Simulation summary

clean Ru(0001), surface Ru atom (bonded to 9 Ru, and to Cl of the adsorbate; level with the adsorbate-free surface's top heavy atom; one of 7 alike) beside reacted Si2Cl6 (split into ClSi (on Ru), 3 × Cl (on Ru) and Cl2Si (on Ru)), adsorbate coverage of 0.99 per nm²; RPBE ΔSCF on r²SCAN+rVV10 geometries (remark: its lab check passed, but had no case like this; other products may be lower); Ru 3d5/2 core-level binding energy relative to EF (calibrated against one experimental peak) 279.72 eV; Ru 3d5/2 binding energy shift relative to the substrate peak -0.27 eV
clean RuAl(110) surface, surface Ru atom (bonded to 6 Al and 4 Ru, and to C and O of the adsorbate; 0.1 Å above the adsorbate-free surface's top heavy atom) beside reacted HCOOH (split into CHO2 (on Al and Ru) and H (on Ru)), adsorbate coverage of 1.00 per nm²; r²SCAN ΔSCF on r²SCAN+rVV10 geometries (remark: its lab check passed, but had no case like this; its calibration, in a metal, may not carry over; other products may be lower); Ru 3d5/2 core-level binding energy relative to EF (calibrated against one experimental peak) 278.74 eV